First-principles data

aminated monoclinic HfO2(001), with 3.8 bridging NH2 and 3.8 bridging OH per nm², surface Hf atom (bonded to 5 O and N, and to N of the adsorbate; 1.2 Å below the adsorbate-free surface's top heavy atom) beside intact adsorbed aniline, coverage 0.95 per nm²; r2SCAN+rVV10 (remark: the surface is metastable, as it has a lower form); minimum Hf–O bond length: 1.99 Å; Hf-O bond length (max): 2.24 Å; hafnium–nitrogen bond length: 2.22 Å; interatomic distance of the Hf-N bond (substrate to adsorbate): 2.56 Å